Calculated properties

When vapor-phase H$_{2}$O addition to MoOF$_{4}$ producing Mo(OH)$_{2}$F$_{4}$ is calculated with ωB97X-D3(BJ), the charge on the molybdenum centre in the product by Hirshfeld partitioning is 1.09 e.
We ran ωB97M-V//PBE0-D3(BJ) on the gas-phase reaction SeH2 + H2O → SeH(OH) + H2 (remark: not checked against measurements; the barrier from the reactants' complex may be much higher) and found that its one-step activation enthalpy at 298 K relative to the separated reactants is 367.7 kJ/mol, its one-step Gibbs free energy barrier at 298 K and 1 bar relative to the separated reactants is 406 kJ/mol, its one-step Gibbs free energy barrier at 500 K and 1 bar relative to the separated reactants is 432 kJ/mol and its one-step Gibbs free energy barrier at 700 K and 1 bar relative to the separated reactants is 457 kJ/mol.
We ran RPBE//rev-vdW-DF2 on atomic Al adsorbed on Al-terminated RuAl(100) (remark: the same calculation in rev-vdW-DF2 missed its lab check) and found that its formation energy with solid elemental Al as reference is 0.73 eV.
When the reaction [C5H8O2]H* + RuO4 → [C5H8O2]ORuO2(OH)* at a full inhibitor layer of pivalic acid (bound by tBuCOOH → C5H9O2* + ½ H2; 3.9 per nm²) on TiN (100), bare (1.78 nm² cell) is calculated with rev-vdW-DF2//r²SCAN+rVV10 (remark: not checked against measurements; an unconfirmed saddle; the reference layer relaxed to a lower form), the E$_{TS}$ − E(separated reactants) is 0.60 eV.
When the gas-phase reaction MoH2Cp2 + Si(O)(OSiH3)2 → MoH(OSiH(OSiH3)2)Cp2 (second reactant: a molecular model of a silanone, which is an Si=O; surface modeled: silica) is calculated with transition-state theory with Eckart tunneling on ωB97M-V//ωB97X-D3(BJ) (remark: not checked against measurements; overstated, as the saddle lies below the reactants), the log10 of the bimolecular rate constant in cm³/(molecule·s) at 100 °C (high-pressure limit) is -12.2, the log10 of the bimolecular rate constant in cm³/(molecule·s) at 200 °C (high-pressure limit) is -13.1, the log10 of the bimolecular rate constant in cm³/(molecule·s) at 300 °C (high-pressure limit) is -13.6 and the log10 of the bimolecular rate constant in cm³/(molecule·s) at 400 °C (high-pressure limit) is -13.9.
We ran r²SCAN+rVV10//rev-vdW-DF2 on the reaction cyclo[CH(SiI3)CHCHCHCH]* → (Cp)* + SiI3* on Si-terminated NbSi2(10-12) (remark: not checked against measurements) and found that its reaction energy E$_{rxn}$, non-interacting separate adsorbates is -0.60 eV.
We ran r²SCAN+rVV10 on tetrakis(dimethylamido)hafnium adsorbed on a full inhibitor layer of pivalic acid (bound by tBuCOOH → C5H9O2* + ½ H2; 3.4 per nm²), less one molecule per cell, on clean (111) facet of Cu (1.48 nm² cell) (remark: not checked against measurements; the inhibitors move aside, over an unknown barrier) and found that its molecular adsorption energy (negative if bound) is -1.83 eV.
We ran a collision-limit estimate on CCSD(T)//PBE0-D3(BJ) on the gas-phase reaction [Li(OiPr)]2 → 2 Li(OiPr) (remark: not checked against measurements) and found that its upper limit of log10 k∞ (k∞ in s⁻¹) at 200 °C is -7.6, its upper limit of log10 k∞ (k∞ in s⁻¹) at 300 °C is -2.9 and its upper limit of log10 k∞ (k∞ in s⁻¹) at 400 °C is 0.4.
When scission of CH$_{3}$CH(CH$_{2}$)NCHCHNCH(CH$_{3}$)CH$_{3}$* into CH$_{3}$CH(CH$_{3}$)NCHCHNC(CH$_{2}$)CH$_{3}$* and H* on the (100) face of the δ phase of Ni$_{2}$Si terminated by Ni (axes b < a < c) is calculated with harmonic transition-state theory on rev-vdW-DF2 (remark: this method missed its lab check on barriers), the log₁₀ of the forward rate constant k$_{f}$ (s⁻¹) at 200 °C is 6.7, the log₁₀ of the forward rate constant k$_{f}$ (s⁻¹) at 300 °C is 7.7, the log₁₀ of the forward rate constant k$_{f}$ (s⁻¹) at 400 °C is 8.4 and the log10 of the backward rate constant in site⁻¹ s⁻¹ at 300 °C and unit coverages is 3.8.
We ran PBEsol on r²SCAN+rVV10 geometries on substitutional sulfur at the O site in the 180° polarization domain wall lying on (010) in Pca2_1 Hf$_{0.5}$Zr$_{0.5}$O$_{2}$ (with the tetragonal pattern reversed and the polar layers in register, which is locally Pbca, cations ordered in planes that alternate along c, charge 0, defect at (0.25, 0.75, 0.25) of the non-polar parent's cell, 3-fold O site, one defect per 53 Å² of wall) (remark: not checked against measurements) and found that its domain-wall binding energy of the defect (positive = bound) is 0.061 eV and its unsigned energy difference of the defect between the two domains is 0.000 eV.
When Nb replacing Sn in rutile tin dioxide in P4$_{2}$/mnm is calculated with r²SCAN with HSE06 band edges + a polaron self-interaction correction (remark: less sure for a partly filled d or f shell; the host's gap may be too narrow; this method missed its lab check), the (+/0) defect level above the top of the valence band is 2.75 eV and the donor ionization energy (+/0) is 0.10 eV.
When GeH4 adsorbed on Si(100) (2×1) reconstructed surface with every dimer atom capped by one H (1.18 nm² cell) is calculated with HSE06-D3(BJ)//r²SCAN+rVV10 (remark: not checked against measurements), the molecular adsorption energy (negative if bound) is -0.29 eV.
When the gas-phase reaction SiH3Cl + NH3 → SiH2Cl(NH2) + H2 is calculated with ωB97M(2)//PBE0-D3(BJ) (remark: not checked against measurements; the barrier from the reactants' complex may be much higher), the one-step activation enthalpy at 298 K relative to the separated reactants is 143.9 kJ/mol.
When Br loss from MoBr$_{2}$* to give MoBr* and Br* on the Si-terminated (112) facet of tetragonal-phase MoSi$_{2}$ already carrying 12.1 O adatoms per nm² (1.24 nm² cell) is calculated with rev-vdW-DF2 (remark: this method missed its lab check on clean surfaces' barriers; the layer has a lower arrangement that the search missed; the saddle has no imaginary mode on a rigid slab; the surface itself rearranges; may include a further rebuilding of the surface), the E$_{TS}$(covered) − E$_{TS}$(clean), both relative to the gas phase is 2.11 eV.
We ran PBE0-D3(BJ)/SMD//B3LYP-D4 on aqueous acid attack by H$_{3}$O⁺ on cluster-modeled SiO$_{2}$ (Si(OH)$_{2}$F-OSiH$_{3}$) with hydrolytic Si-O bond rupture (no further explicit waters, etchant at 1 mol/L, associative path) (remark: this method missed its lab check; the change with temperature is unreliable; with so few waters the separated reactants lie too high, so the etchant seems too reactive) and found that its decadic logarithm of the Eyring–Polanyi rate per bond in s⁻¹ at 80 °C with etchant at 1 mol dm⁻³ is -0.7 and its decadic logarithm of the Eyring–Polanyi rate per bond in s⁻¹ at 160 °C with etchant at 1 mol dm⁻³ is 0.6.
We ran RPBE//r²SCAN+rVV10 on the reaction Ge2H6(g) → GeH3* + GeH3* (dissociative adsorption; GeH3 goes to the Si atom and GeH3 to the Ge atom) at the two atoms of one dimer (bare Si and bare Ge) on H-passivated Si$_{0.5}$Ge$_{0.5}$(001)-2×1, except at the reaction site, pseudomorphic to Si with −2.0% in-plane strain (2.36 nm² cell) (remark: r2SCAN+rVV10 missed its lab check on barriers; a lower path may exist; one random arrangement of the alloy; other bonds change too; the product isn't quite the equation's) and found that its reverse reaction barrier is 0.93 eV.
When an O atom (bonded to 1 Ga and 2 Zn; 2.68 Å from the defect) at an O vacancy holding one H (charge -1; as H on metal; the missing O was bonded to 1 Ga and 2 Zn; nearest metals Zn at 1.3 Å, Zn at 1.6 Å, Ga at 1.7 Å, In at 3.1 Å and Zn at 3.5 Å) in InGaZnO$_{4}$ (amorphous, low density, 5.24 g/cm³) is calculated with r²SCAN (remark: such values missed their lab check; a learned potential made the glass; metals trap two of the electrons, and in HSE06 such forms are almost never as stable as charge +1), the ¹⁷O NMR quadrupolar coupling parameter C_Q is 5.41 MHz and the asymmetry parameter η of the electric field gradient tensor is 0.62.
We ran ωB97M-V//PBE0-D3(BJ) on the gas-phase reaction BiH2(NiPr2) → BiH2(NHiPr) + propene (remark: not checked against measurements) and found that its enthalpy change of the reaction at 298 K is 62.3 kJ/mol, its ΔG (298 K, 1 bar) is 6 kJ/mol, its ΔG (500 K, 1 bar) is -33 kJ/mol and its ΔG (700 K, 1 bar) is -72 kJ/mol.
We ran HSE06 on r²SCAN+rVV10 geometries on wz-GaN:Zn,Mo with 12.5% Zn and 4.17% Mo as percentages of all cation sites (stress-free, one quasi-random Ga40Zn6Mo2N48 cell) (remark: this method missed its lab check) and found that its calculated bandgap energy (counting any defect levels) is 1.47 eV.
We ran BEEF-vdW on rev-vdW-DF2 geometries on an ordered monolayer of the alkyne C20H38 (R-C≡CH → RCC* + ½ H2, R = octadecyl) on clean W(110) single-crystal surface (3.54 molecules per nm², 1 per cell) (remark: this kind of calculation missed its lab check; such changes were mostly too negative) and found that its change in work function after coating (Δφ) is -0.98 eV.
When the Σ65 (11 3 0)[001] symmetric tilt grain boundary in bcc Mo is calculated with GGA-PBEsol (remark: the same calculation in r2SCAN missed its lab check), the interfacial energy of the grain boundary is 2.099 J/m2.
When a polar o-phase (Pca21) ZrO$_{2}$ (110) film with 8 layers of metal ions and vacuum on both sides (polar axis c, with 1 H2O taken up on each face per 37 Å² cell) is calculated with r²SCAN+rVV10 (remark: not checked against measurements; sensitive to the arrangement of H; the k-mesh can miss a band edge), the IP (average of both sides) is 6.30 eV, the E$_{vac}$ − E$_{CBM}$ averaged over both faces is 1.94 eV and the calculated bandgap energy (counting any surface states) is 4.36 eV.
We ran PBE0-D3(BJ)/SMD//B3LYP-D4 with 12 explicit outer waters on the aqueous equilibrium [Sn(OH)6]²⁻ + Cl⁻ + H⁺ ⇌ [SnCl(OH)5]²⁻ + H2O (remark: not checked against measurements, and ωB97M-V/SMD's mean absolute error on binding constants is 1.8 log units) and found that its log K at 25 °C is 5.5.
When one H2O molecule in glassy SiO$_{2}$ (at one cell's lowest site, centred 2.94 Å from the nearest atom of the undisturbed glass, closest contact H to O 2.23 Å) is calculated with r²SCAN on r²SCAN+rVV10 geometries (remark: not checked against measurements; a learned potential made the glass), the energy of solution from the gas phase (negative if energetically favourable) is -0.40 eV.